According to r2SCAN+rVV10, LiTlGe2Cl6 (C2/c) has a volume of 27.3 A^3/atom. At the r2SCAN meta-GGA level, C11H14ClN3O (P2_1) shows a r2SCAN gap without SOC of 3.44 eV. At the r2SCAN meta-GGA level, Ca6Pd5Cu (Immm) shows a mean Bader basin volume V_Bader of Ca of 13.7 Å3, a mean Bader basin volume V_Bader of Pd of 30.2 Å3 and a mean Bader basin volume V_Bader of Cu of 26.1 Å3. At the HSE06 hybrid DFT level, Pd6Sn2Si (P-62m) shows a computed VBM–CBM gap of 0.00 eV. According to r2SCAN+rVV10, C18H14FNO3S (P-1) has an average Bader charge of C of 0.08 e, an average Bader charge of H of 0.11 e, an average Bader charge of O of -1.32 e, an average Bader charge of N of -1.42 e, an average Bader charge of S of 3.20 e and an average Bader charge of F of -0.69 e. At the r2SCAN+U level, Sr3LaMn2W2O12 (P1) shows a stiffness matrix element C11 of 225 GPa, a stiffness matrix element C12 of 104 GPa, a stiffness matrix element C13 of 113 GPa, a stiffness matrix element C22 of 198 GPa, a stiffness matrix element C23 of 101 GPa and a stiffness matrix element C33 of 224 GPa. At the r2SCAN+rVV10 level, RbBaTaO4 (P2_1/m) shows an electron effective mass of 0.71 m0. At the r2SCAN meta-GGA level, Li2Ba2Pb7(P4O13)2(P2O7)2 (P-1) shows an energy above the convex hull of 0.0 meV per atom, an E_coh of 5.23 eV/atom, a volumetric mass density of 5.23 g/cc and a formation energy per atom including spin-orbit coupling of -2.313 eV/atom. According to r2SCAN meta-GGA, the 193Ir Mössbauer spectrum of NiIrGa2 (P4/mmm) has a chemical isomer shift of Ir relative to iridium metal of -0.95 mm/s. At the r2SCAN meta-GGA level, La4Mg3Sn (R-3m) shows a (ρλ)_max (worst transport axis) of 33.5 ×10⁻¹⁶ Ω m². At the r2SCAN+U+rVV10 level, MoOSeCl7 (P-1) shows an electron occupation of the 4d subshell per molybdenum atom of 3.8, a centre of gravity of the occupied Mo 4d states with respect to the top of the valence band of -3.91 eV, an electron occupation of the 2p subshell per oxygen atom of 4.3, a centre of gravity of the occupied O 2p states with respect to the top of the valence band of -4.01 eV, an electron occupation of the 4p subshell per selenium atom of 2.5 and a centre of gravity of the occupied Se 4p states with respect to the top of the valence band of -5.70 eV. According to r2SCAN+rVV10, LiHSO4 (P21/c) has an effective hole mass along a direction tilted 13° from the normal to the b–c plane of 5.6 m0, a mh* (13° from c) of 14 m0 and a hole mass along the b-axis of 27 m0.